Calculated properties

Crystal, Case, Theory, Remark, Result
a free-standing (100) film of 6 cation layers cut from antipolar orthorhombic (Pbca) HfO2, "indexed on a 10.0 × 5.2 × 5.0 Å cell, with 2 × (O replaced by NH) on each face per 26 Å² cell", PBEsol on r2SCAN+rVV10 geometries, not checked against measurements; the bare film is only metastable, "total-energy change per substitution of NH for O on the bare film, with uptake of NH3 and release of H2O (negative when energetically favoured) 0.765 eV"
"slab model of the antipolar orthorhombic Pbca Hf0.5Zr0.5O2 (100) surface (free-standing, 6 cation layers)", "indexed on a 10.0 × 5.2 × 5.1 Å cell, Hf and Zr in alternate planes, with 2 NH3 taken up on each face per 27 Å² cell", LDA on r2SCAN+rVV10 geometries, not checked against measurements; the bare film is only metastable, adsorption energy per NH3 relative to the bare film (negative if favorable) -1.649 eV
free-standing (001) slab of tetragonal (P42/nmc) ZrO2 with 6 cation layers, "indexed on a 3.6 × 3.6 × 5.2 Å cell, with 1 × (O replaced by 2 F) on each face per 26 Å² cell", r2SCAN on r2SCAN+rVV10 geometries, "not checked against measurements; the film left that phase as it relaxed, and what it became depends on the search; the bare film is only metastable", "reaction energy relative to the bare film per O replaced by 2 F, consuming HF and releasing H2O (negative if favorable) -2.728 eV"